r²SCAN predicts that Sc<sub>6</sub>ZnBi<sub>2</sub> (P-62m) has a heat of formation of -0.53 eV/atom. r²SCAN+U predicts that Rb2NaCrO4 (P21) has a heat of formation of -2.00 eV/atom. r²SCAN predicts that Sr2La2MgRuO8 (P4/mmm) has a heat of formation of -2.87 eV/atom. r²SCAN predicts that Y<sub>2</sub>NiAg<sub>3</sub> (Pmm2) has a heat of formation of -0.22 eV/atom. r²SCAN gives dipotassium imidodisulfate (C2/c) a heat of formation of -1.52 eV/atom. r²SCAN predicts that TiPdSb (P-62m) has a heat of formation of -0.58 eV/atom. r²SCAN+U+rVV10 predicts that MnSn<sub>2</sub>(BO<sub>3</sub>)<sub>2</sub> (C2/m) has a heat of formation of -2.01 eV/atom. r²SCAN gives Pd<sub>3</sub>BiSe (Imma) a heat of formation of -0.21 eV/atom.